Calculations on N2H4(ads) → NH2NH(ads) + H(ads) on Mo(321) at a CH2CHCH2 precoverage of 2.7 nm⁻² (surface cell area 1.11 nm²) with harmonic transition-state theory on r2SCAN+rVV10//rev-vdW-DF2 (remark: the same calculation in rev-vdW-DF2 missed its lab check on clean surfaces' barriers) yield a log10 of the site-normalized backward rate constant in s⁻¹ at unit coverages, 300 °C of -0.4.
Calculations on the elementary step H2* → 2H* on Rh(211) in the presence of 2.8 CH2CHCH2* per nm² (surface cell area 1.07 nm²) with harmonic transition-state theory on optB88-vdW//rev-vdW-DF2 (remark: the same calculation in rev-vdW-DF2 missed its lab check on clean surfaces' barriers; the barrier may be too high, as the path starts above the reactants' lowest state) yield a log10 of the site-normalized backward rate constant in s⁻¹ at unit coverages, 300 °C of 7.1 and a log10(reaction probability per collision from the gas) at 300 °C, site blocking by the layer ignored of -1.6.
With harmonic transition-state theory on RPBE//rev-vdW-DF2, we obtain for the reaction Ru(chd)(CO)2* → Ru(CO)2* + chd* on Ru(0001) (chd: 1,3-cyclohexadiene) (remark: a ligand is bound by another atom than usual; DFT didn't follow the whole path; the saddle is mainly another motion than the bond's breaking) a log10 of the site-normalized backward rate constant in s⁻¹ at unit coverages, 300 °C of 5.0.